{"compound": "Au₂La₅O₂", "space_group": "Fmmm", "method": "r²SCAN+rVV10", "magnetisation μ0M [T]": 0.032, "spin polarization P at the Fermi energy [%]": -11}
{"compound": "BaO₁₆V₈", "space_group": "P-1", "method": "r²SCAN+U", "magnetisation μ0M [T]": 0.40}
{"compound": "CrTc₅Ti₄", "space_group": "P4/mmm", "method": "r²SCAN", "magnetisation μ0M [T]": 0.001, "spin polarization P at the Fermi energy [%]": 1}
{"compound": "NaBaFeH6", "space_group": "F-43m", "method": "r²SCAN", "magnetisation μ0M [T]": 0.10}
{"compound": "Cr₅Rh", "space_group": "Cmmm", "method": "r²SCAN", "magnetisation μ0M [T]": 0.46, "spin polarization P at the Fermi energy [%]": 83}
{"compound": "AgF₈K₂Pb", "space_group": "P-1", "method": "r²SCAN", "magnetisation μ0M [T]": 0.055}
{"compound": "Sc₂TiZr₄", "space_group": "R3m", "method": "r²SCAN", "magnetisation μ0M [T]": 0.033, "spin polarization P at the Fermi energy [%]": -7}
{"compound": "TiPdP", "space_group": "Pnma", "method": "r²SCAN", "magnetisation μ0M [T]": 0.22, "spin polarization P at the Fermi energy [%]": 9}